First-principles data

a-HfO2 (6.7 OH/nm²), bis(ethylcyclopentadienyl)ruthenium adsorbed on a full inhibitor layer of ethanol (bound by EtOH + OH* → C2H5O* + H2O; 5.9 per nm²), less one molecule per cell,, 1.19 nm² cell, gas at 10 Pa by transition-state theory on optB88-vdW//r2SCAN+rVV10 (remark: not checked against measurements; one patch of a glass that a learned potential made; with estimated vibrations) -> log10(θ) at adsorption-desorption equilibrium for the intact molecule, 250 °C, reactions ignored -4.0
bixbyite In2O3 (Ia-3), Ag on In's site, C2-symmetric In site, neutral, 1e20 defects/cm³ by PBEsol (partly with r2SCAN force constants) + T-matrix and Boltzmann transport (remark: the same calculation in r2SCAN missed its lab check; the change in the bonds probably reaches beyond the atoms calculated) -> reduction in lattice thermal conductivity at room temperature 5.1 %, excess thermal resistivity at room temperature 4.2 m K/kW
gas-phase reaction MoCl4(PMe3)2 + SiH4 → MoHCl3(PMe3)2 + SiH3Cl by transition-state theory on r2SCAN-D4//PBE0-D3(BJ) (remark: not checked against measurements; oxidative addition wasn't searched) -> log10 of the reaction frequency per molecule (s⁻¹) in 100 Pa of co-reactant at 200 °C -14.7, log10 of the reaction frequency per molecule (s⁻¹) in 100 Pa of co-reactant at 300 °C -11.9, log10 of the reaction frequency per molecule (s⁻¹) in 100 Pa of co-reactant at 400 °C -9.9
one Ag atom on free-standing monolayer 1H-MoSe2 with two Se vacancies, one in each face and as close as they can be, at the transition state for passing through by r2SCAN+rVV10 -> out-of-plane distance from the center plane of the sheet 0.00 Å, Bader charge of Ag -0.26 e, Hirshfeld spin population of Ag, N↑ − N↓ 0.03 μ_B, net spin magnetization 1 μ_B, shortest Ag-Mo distance 2.59 Å, ΔE_def(sheet) 3.56 eV